We ran harmonic transition-state theory on rev-vdW-DF2 on the loss of one H atom from adsorbed CH2CHCH to the Rh(100) surface, leaving CH2CCH* and H* (remark: this method missed its lab check on barriers) and found that its log10 of the rate constant of the forward reaction in s⁻¹ at 200 °C is 11.4, its log10 of the rate constant of the forward reaction in s⁻¹ at 300 °C is 11.7, its log10 of the rate constant of the forward reaction in s⁻¹ at 400 °C is 11.9 and its log10 kb (s⁻¹ per site, unit coverages) at 300 °C is 7.7.
When Mo dissolved interstitially in amorphous silicon nitride SiN:H with 20% H (0 charge state, average over supercells) is calculated with r2SCAN meta-GGA (remark: not checked against measurements; the glass is a bond-switching model; a lower path may be missing; the glass settles at the lowest site, which raises the barrier; may be too low, as a lower state was found), the migration barrier over 10 Å from the lowest-energy site is 3.34 eV.
We ran B3LYP-D4/C-PCM with no outer waters on the aqueous [Ag(NO3)(OH)]⁻ ion (linear, singlet, ligand bound by 1 O; ligand, in any protonation state: nitrate) and found that its bond length r(O-H) at the H bearing the most positive charge is 0.969 Å, its zero-point energy is 70.2 kJ/mol and its coordination number of Ag is 2.
We ran rev-vdW-DF2 on the loss of one H atom from adsorbed CF3CHO to the Ir(100) surface, leaving CF3CO* and H* (remark: this method missed its lab check; no saddle was found on the path) and found that its ΔE_max of the proposed path vs. adsorbed reactant is 0.00 eV and its highest energy on the proposed pathway, relative to the vapour-phase reactant is -1.42 eV.
When an O atom (bonded to 2 In and 3 Zn; to 2 In and 2 Zn without the defect; 3.20 Å from the defect) at an O vacancy (charge +2; the missing O was bonded to 2 In and 2 Zn; nearest metals Zn at 2.3 Å, Zn at 2.4 Å, In at 2.4 Å, In at 2.7 Å and Zn at 2.9 Å) in a-In-Zn-O (cation ratio In:Zn = 1:5) is calculated with LAK on r2SCAN geometries (remark: such values missed their lab check; a learned potential made the glass), the electric quadrupole coupling constant C_Q of the O-17 nucleus is -2.22 MHz.
We ran HSE06 hybrid DFT on Rh_Al in CuAu-ordered Ga0.5Al0.5As (space group P-4m2) (atomically ordered alloy, each species in equilibrium with its pure elemental phase) (remark: a hybrid suits this metal reservoir poorly; not checked against measurements) and found that its defect formation enthalpy with the Fermi energy at midgap is 2.06 eV, its defect charge state q (EF at midgap) is -1 e, its defect formation energy ΔHD,q (q = +2, EF = EV) is 1.53 eV, its defect formation energy ΔHD,q (q = +1, EF = EV) is 1.67 eV, its defect formation energy ΔHD,q (q = 0, EF = EV) is 2.13 eV and its defect formation energy ΔHD,q (q = -1, EF = EV) is 2.99 eV.
When a C atom (bonded to 2 H, N and C; C-N 1.51 Å, C-C 1.52 Å) of intact adsorbed Hf(NEt2)4 on am-SiO2 with a surface F concentration of 4.1 at./nm² (adsorbate coverage of 0.69 per nm²) is calculated with r2SCAN+rVV10 (remark: one small patch, and a learned potential made the glass; the surface is metastable, as it has a lower form), the smallest bonded C–H distance is 1.09 Å, the maximum bond distance r_max(C–H) is 1.10 Å and the vertical distance above the highest heavy atom of the adsorbate-free surface is 0.7 Å.
We ran r2SCAN meta-GGA on an O atom (neighbours In at 2.05 Å (which has 7 O), In at 2.09 Å (5 O), Ga at 2.11 Å (5 O), In at 2.14 Å (5 O); 2.52 Å from the defect) at interstitial H (charge -1; as H on metal; nearest metals Ga at 1.6 Å, In at 2.1 Å, In at 2.6 Å, In at 3.2 Å and In at 3.5 Å) in amorphous In-Ga oxide (In:Ga = 2:1) (remark: such values missed their lab check; a learned potential made the glass; usually not the lowest form at this charge) and found that its electric quadrupole coupling constant C_Q of the O-17 nucleus is 2.16 MHz and its asymmetry parameter η of the electric field gradient tensor is 0.51.
When gaseous As(NEt2)2(OH)⁻ (doublet, anion of: bis(diethylamino)(hydroxy)arsine) is calculated with ωB97X-D3(BJ) (remark: the ion is at best metastable), the As Hirshfeld charge is 0.12 e, the least positive Hirshfeld charge on one diethylamido ligand is -0.43 e, the most positive Hirshfeld charge on one diethylamido ligand is -0.33 e, the Hirshfeld charge on the OH ligand is -0.36 e, the spin population (Hirshfeld) of the arsenic atom is 0.63 and the lowest Hirshfeld spin population on one diethylamido ligand is 0.11.
When amorphous Ru37Ta37N26 with one Ru atom replaced by B (arithmetic mean over sites) is calculated with r2SCAN meta-GGA (remark: not checked against measurements; a learned potential made the glass; only 2 sites gave a value), the substitutional defect formation energy (bulk B and bulk Ru reservoirs) is 0.66 eV.
We ran LAK on r2SCAN geometries on a Ga atom (bonded to 4 O; 3.96 Å from the defect) at an O vacancy (charge 0; the missing O was bonded to 3 Ga; nearest metals Ga at 1.5 Å, Ga at 1.6 Å, Ga at 2.6 Å, Ga at 3.5 Å and Zn at 3.5 Å) in a-In–Ga–Zn–O with cation ratio In:Ga:Zn = 1:4:1 (remark: such values missed their lab check; a learned potential made the glass; the sign means little, as η is near 1) and found that its C_Q(⁷¹Ga) is -6.8 MHz.
When a surface Ti atom (bonded to 7 Si, and to O and C of the adsorbate; level with the adsorbate-free surface's top heavy atom; one of 2 alike) beside intact adsorbed dicobalt hexacarbonyl tert-butylacetylene on clean C54-TiSi2(001) (adsorbate coverage of 0.64 per nm²) is calculated with r2SCAN ΔSCF on r2SCAN+rVV10 geometries (remark: its lab check passed, but had no case like this; the thin slab distorts; the surface is metastable, as it has a lower form; partly dissociated, with a bond stretched by over 18%; its calibration, in a metal, may not carry over), the Ti 2p3/2 core-level binding energy (CLBE, Fermi-level reference, aligned to one measured peak) is 454.01 eV.